DFT results

DFT-LDA run on orthorhombic ordered W0.5Mo0.5Te2 (space group #31), freestanding sheet, 1-layer slab finished: D(E_F) = 0.185 states/eV per atom
r2SCAN meta-GGA run on Cu2WP2Cl2, neutral P-site vacancy in a sheet, supercell of 28 atoms (remark: doubtful) finished: EA = 4.01 eV
RPBE run on trigonal ordered HgS0.5Se0.5(11-20) (space group #156), 4.3 Å slab finished: ionization potential (IP) = 5.33 eV
HSE06@PBE run on CaBe2As2 (space group P-3m1), (11-20) surface, 5.8 Å film finished: computed lowest direct band-gap energy E_dir = 1.827 eV